DFT results

compound & functional & remark & σ[ε(0/-2)] across void-adjacent sites [eV] & σ[ε(0/-1)] across void-adjacent sites [eV] \\
\hline
O2_i molecule in a-In-Ga-Zn-O at an In:Ga:Zn atomic ratio of 4:2:3 & HISS & a learned potential made the glass; not checked against measurements, and a related check on crystals missed & 0.27 & 0.23 \\